Computed values

SiOₓ glass (x = 1.75, simulated as Si$_{40}$O$_{70}$), reaction Si-O + HCl → Si-Cl + H-O of one molecule with one Si-O bond, at one 1.64 Å bond picked for a low product, with the attacked Si bonded to 3 O and 1 Si, and the leaving O to 2 Si at an angle of 139° to the bond
functional: PBE0-D3(BJ) on r²SCAN+rVV10 geometries
remark: barely checked against measurements; the glass is a bond-switching model; probably about 0.2 eV too low, to judge by coupled cluster on molecules
transition-state energy (relative to the free gas and the empty glass): 1.18 eV
activation barrier (from the molecule's lowest state beside the bond): 0.51 eV